Computed values

Compound, Space group, System, Method, Remark, Result
strontium–barium neutral-atom pair in isolation, -, "pair energy minus the sum of the isolated-atom energies, lowest state found", scalar-relativistic ωB97M-V, not checked against measurements, two-body interaction energy at 3.75 Å separation 0.393 eV
hafnium-doped wurtzite ZnO (4.17% of the cation sites) with 4.17% compensating cation vacancies, -, "zero pressure, one Zn44Hf2O48 SQS, single-domain state", DFT (LDA), not checked against measurements, "piezoelectric stress coefficient e33 1.14 C/m2; piezoelectric stress coefficient e31 -0.64 C/m2; piezoelectric stress coefficient e15 -0.50 C/m2; effective piezoelectric stress coefficient e31,f of a clamped film -1.31 C/m2"
F_i at the (211) twin in C11b WSi2, -, "most stable interstitial site, solute coverage of 1 atom per 0.85 nm²", DFT (r2SCAN), not checked against measurements, E_seg relative to a bulk WSi2 interstitial site (negative = bound) -3.26 eV
amorphous InGaZnO4 of low density (4.75 g/cm³), -, "O atom (bonded to 2 In and 2 Zn; 2.70 Å from the defect) at an O vacancy holding one H (charge +1; as H on metal; the missing O was bonded to 2 In, 1 Ga and 1 Zn; nearest metals Zn at 2.1 Å, Ga at 2.2 Å, In at 2.6 Å, In at 2.7 Å and Ga at 3.3 Å)", DFT (r2SCAN), "not checked against measurements; a learned potential made the glass; without the cell's charged background, about 0.2 eV higher per unit of positive charge; with the core hole its sign may differ", "O 1s binding energy shift in the initial-state approximation, relative to the O mean in the pristine film 0.07 eV; initial-state contribution to the O 1s binding energy shift, referenced to the same atom with no defect present 0.59 eV"
heavily doped InAs (F-43m) with 3.12% substitution of In by Cd ([Cd] = 5.6×10²⁰ cm⁻³), -, "ordered neutral dopants, r2SCAN+rVV10 lattice parameters of the pristine host, spin-orbit coupling neglected", TASK on r2SCAN geometries, the same calculation in HSE06 missed its lab check, optical band gap widening 0.357 eV; optical effective mass of holes m*_opt 0.464 m_0; bare plasma frequency ωp 1.28 eV
subsurface interstitial F under the Al-terminated γ-TiAl(110) surface, -, "indices of the four-atom cell, 1.5 F atoms/nm², most stable site 2.15 to 5 Å deep", RPBE on rescaled rev-vdW-DF2 geometries, the same calculation in rev-vdW-DF2 missed its lab check on pure metals, absorption energy of fluorine with respect to gaseous HF minus half a molecule of H2 (negative values are exothermic) 1.35 eV; energy with respect to surface-adsorbed F 2.63 eV
N2H4* → NH2NH* + H* on Rh(111) precovered with 3.0 CH2CHCH2/nm², -, supercell area of 1.01 nm², optB88-vdW//rev-vdW-DF2, not checked against measurements, ΔEr (each adsorbed species calculated separately) -0.34 eV
the gas-phase dissociative ionization e⁻ + AcOnBu → CH3C(O)OCH2 + nPr⁺ (rearranged) + 2 e⁻, -, parent molecule: butyl acetate, ωB97M-V//ωB97X-D3(BJ), a structure keeps a stray imaginary mode, reaction threshold energy from thermochemistry at 0 K 10.83 eV
[Ni(C4H2O4)(H2O)5](aq), -, "octahedral, triplet, ligand bound by 1 carboxyl O; ligand, in any protonation state: maleate", ωB97M-V/SMD//B3LYP-D4 with no outer waters, -, Ni–O(carboxyl) Wiberg bond index 0.19; minimum Ni–water Wiberg bond order 0.15; maximum Ni–OH₂ Wiberg bond index 0.17
adsorbate-free NiAl(110), -, "etch step HBr(g) → Br (on 1 Al and 2 Ni) + H (on 1 Al and 1 Ni) (HBr breaking its H-Br bond), 0.92 nm² supercell", rev-vdW-DF2//r2SCAN+rVV10, not checked against measurements, adsorption energy before reaction (negative if bound) -0.28 eV; reaction energy from the separated reactants to the product -1.37 eV
MoP, "P-6m2, hexagonal", -, PBEsol on rescaled r2SCAN geometries, not checked against measurements, bulk ballistic G/A along [11-20] (T = 300 K) 0.628 ×10¹⁵ S/m²
one additional F atom incorporated in an amorphous TaN matrix, -, "in one cell, at the most stable site, with nearby atoms Ta 2.16, Ta 2.25, Ta 2.39, N 2.44, N 2.47 Å away", DFT (r2SCAN), a learned potential made the glass, "F vib. freq. (lowest of 3, fixed host) 252 cm^-1; vibrational wavenumber of F in the frozen host (intermediate of three modes) 286 cm^-1; F vib. freq. (highest of 3, fixed host) 416 cm^-1"